Formula	System	Theory	Remark	Kinetic isotope effect for diffusion, DH/DD, at 100 °C	Kinetic isotope effect for diffusion, DH/DD, at 200 °C	Kinetic isotope effect for diffusion, DH/DD, at 300 °C	Kinetic isotope effect for diffusion, DH/DD, at 400 °C
H interstitial in amorphous In-Ga-Zn-O (In:Ga:Zn = 2:3:1)	realization no. 6 of the 174-atom cell	r2SCAN + transition-state theory	a learned potential made the glass; not checked against measurements	2.4	1.8	1.6	1.4